crystal; space group; case; functional; remark; result
alpha-quartz O2Si; No. 154; complex formed by substitutional zirconium on the silicon site and hydrogen at an interstitial site, charge 0, spin 1/2, about C1 symmetry, nucleus: O with 2 Si at 1.61 to 1.62 Å, 3.47 Å from the atom with the most spin; PBEsol on HSE06 geometries; this charge is never the stable one; "isotropic hyperfine parameter a for ¹⁷O -59.3 MHz; electron–nuclear dipolar coupling constant T for ¹⁷O (A∥ = A_iso + 2T) -1.99 MHz; oxygen-17 quadrupole coupling constant (QCC) -5.17 MHz; atomic spin population (Voronoi partitioning) 0.047 electrons"
zinc oxide (ZnO); -; complex formed by substitutional indium on the zinc site and a zinc vacancy, charge +1, spin 1, about Cs symmetry, nucleus: O with 3 Zn at 1.91 to 1.94 Å, 3.56 Å from the atom with the most spin; PBEsol on HSE06 geometries; -; "isotropic hyperfine parameter a for ¹⁷O -2.52 MHz; electron–nuclear dipolar coupling constant T for ¹⁷O (A∥ = A_iso + 2T) -5.72 MHz; oxygen-17 quadrupole coupling constant (QCC) 2.34 MHz; atomic spin population (Voronoi partitioning) 0.084 electrons"
monoclinic HfO2; No. 14; substitutional iron on the hafnium site, charge +1, spin 5/2, about C1 symmetry, nucleus: O with 1 Fe at 2.05 Å and 3 Hf at 2.10 to 2.22 Å, 2.05 Å from the atom with the most spin; PBEsol on HSE06 geometries; not a gapped ground state in this method; "isotropic hyperfine parameter a for ¹⁷O -12.7 MHz; electron–nuclear dipolar coupling constant T for ¹⁷O (A∥ = A_iso + 2T) -3.08 MHz; oxygen-17 quadrupole coupling constant (QCC) -1.69 MHz; atomic spin population (Voronoi partitioning) 0.129 electrons"
baddeleyite (O2Zr); -; nitrogen at an interstitial site, charge -2, spin 1/2, about C1 symmetry, nucleus: O with 4 Zr at 2.14 to 2.28 Å, 2.89 Å from the atom with the most spin; PBEsol on HSE06 geometries; this charge is never the stable one; "isotropic hyperfine parameter a for ¹⁷O -3.71 MHz; electron–nuclear dipolar coupling constant T for ¹⁷O (A∥ = A_iso + 2T) -1.67 MHz; oxygen-17 quadrupole coupling constant (QCC) -0.73 MHz; atomic spin population (Voronoi partitioning) 0.009 electrons"
bixbyite In2O3; -; complex formed by fluorine at an interstitial site and hydrogen at an interstitial site, charge +1, spin 1/2, about C1 symmetry, nucleus: O with 4 In at 2.09 to 2.40 Å, 2.45 Å from the atom with the most spin; r2SCAN on HSE06 geometries; "the defect's images may have set the spin's place; in a test radical the isotropic part was over 25% off the all-electron value"; "isotropic hyperfine parameter a for ¹⁷O -45.6 MHz; electron–nuclear dipolar coupling constant T for ¹⁷O (A∥ = A_iso + 2T) -58.0 MHz"
theta-Al2O3; -; aluminum vacancy, charge -1, spin 1, on the Al site with 4 O at a mean 1.77 Å, about C2h symmetry, nucleus: O with 4 Al at 1.80 to 2.05 Å, 2.62 Å from the atom with the most spin, mean of 4 alike; PBEsol on HSE06 geometries; -; "isotropic hyperfine parameter a for ¹⁷O -2.50 MHz; electron–nuclear dipolar coupling constant T for ¹⁷O (A∥ = A_iso + 2T) -3.61 MHz; oxygen-17 quadrupole coupling constant (QCC) -0.89 MHz; atomic spin population (Voronoi partitioning) 0.042 electrons"
rutile TiO2; P42/mnm; vacancy of O next to a vacancy of Ti, charge -1, spin 1/2, about C1 symmetry, nucleus: O with 3 Ti at 1.93 to 2.00 Å, 2.65 Å from the atom with the most spin; PBEsol on HSE06 geometries; this charge is never the stable one; "isotropic hyperfine parameter a for ¹⁷O -4.13 MHz; electron–nuclear dipolar coupling constant T for ¹⁷O (A∥ = A_iso + 2T) -5.76 MHz; oxygen-17 quadrupole coupling constant (QCC) 1.24 MHz; atomic spin population (Voronoi partitioning) 0.035 electrons"
InGaZnO4; P2/m; Co on Ga's site, Ga and Zn ordered in rows, charge 0, spin 2, about Cs symmetry, nucleus: O with 1 Co at 1.91 Å, 2 Zn at 1.98 Å and 1 Ga at 2.10 Å, 1.91 Å from the atom with the most spin; PBEsol on HSE06 geometries; -; "isotropic hyperfine parameter a for ¹⁷O -14.2 MHz; electron–nuclear dipolar coupling constant T for ¹⁷O (A∥ = A_iso + 2T) -4.08 MHz; oxygen-17 quadrupole coupling constant (QCC) 2.58 MHz; atomic spin population (Voronoi partitioning) 0.195 electrons"